crystal, functional, elastic constant C44 [GPa], Poisson's ratio (Hill average), longitudinal speed of sound in a polycrystal [km/s], transverse speed of sound in a polycrystal [km/s], elastic Debye temperature [K]
L12 Ni₃Sn, DFT-PBEsol, 109.8, 0.298, 5.590, 3.001, 430.6